Calculated properties

PBE0 gives Hf2SiGeO8 (space group P-1) a theoretical energy gap of 5.12 eV.